1. Na2Ba2(O2)3 (C2/m): G0W0 with the Bethe-Salpeter equation (from r2SCAN) theoretical optical gap E_opt from G_0W_0 plus the Bethe-Salpeter equation 4.38 eV, G0W0-BSE energy of the first direct exciton 4.38 eV, theoretical exciton binding energy included in the optical gap 1.26 eV
2. Y2La4O9 (C2/m): G0W0 with the Bethe-Salpeter equation (from r2SCAN) (remark: estimated for the indirect exciton, with the direct one at 5.31 eV) theoretical optical gap E_opt from G_0W_0 plus the Bethe-Salpeter equation 5.09 eV
3. cubic perovskite CsCdF3 (Pm-3m): G0W0 with the Bethe-Salpeter equation (from r2SCAN) (remark: estimated for the indirect exciton, with the direct one at 7.64 eV) theoretical optical gap E_opt from G_0W_0 plus the Bethe-Salpeter equation 6.17 eV
4. K3CsSeS (R-3m): G0W0 with the Bethe-Salpeter equation (from r2SCAN) (remark: estimated for the indirect exciton, with the direct one at 3.38 eV) theoretical optical gap E_opt from G_0W_0 plus the Bethe-Salpeter equation 3.24 eV